HSE06 predicts that rhodium on a lattice site in C (space group Fd-3m) (charge 0, spin 1/2, about C3v symmetry, nucleus: Rh with 12 C at 1.83 to 2.57 Å, part of the defect, 1.83 Å from the atom with the most spin) (remark: transition-metal guests' couplings missed their lab check; the orbital term is left out, and may be large) has an isotropic ¹⁰³Rh hyperfine coupling a of -8.56 MHz and an anisotropic ¹⁰³Rh hyperfine constant b (A∥ = a + 2b) of -36.5 MHz.

r2SCAN on HSE06 geometries predicts that interstitial Rh in diamond cubic Si (space group Fd-3m) (charge +1, spin 1, about Td symmetry, nucleus: Rh with 10 Si at 2.45 to 2.75 Å, part of the defect and with the most spin) (remark: transition-metal guests' couplings missed their lab check; the orbital term is left out, and may be large) has an isotropic ¹⁰³Rh hyperfine coupling a of 29.9 MHz and an anisotropic ¹⁰³Rh hyperfine constant b (A∥ = a + 2b) of 0.00 MHz.

PBEsol on HSE06 geometries gives a rhodium-on-zinc substitution in zincite (ZnO) (charge 0, spin 3/2, about C3v symmetry, nucleus: Rh with 4 O at 2.11 to 2.14 Å, part of the defect and with the most spin) (remark: transition-metal guests' couplings missed their lab check; the orbital term is left out, and may be large) an isotropic ¹⁰³Rh hyperfine coupling a of 32.1 MHz and an anisotropic ¹⁰³Rh hyperfine constant b (A∥ = a + 2b) of 0.85 MHz.